Simulation summary

free-standing (112)-oriented anatase TiO2 film (I41/amd, 6 cation layers thick), each surface carrying 1 added H2O per 29 Å² | LDA on r2SCAN+rVV10 geometries (remark: not checked against measurements; these methods wrongly put other TiO2 phases below rutile) | energy relative to bulk rutile (P42/mnm) and isolated H2O at 0 K: 30.0 meV per cation | excess energy of the underlying bulk polymorph over bulk rutile (P42/mnm): -35.8 meV per cation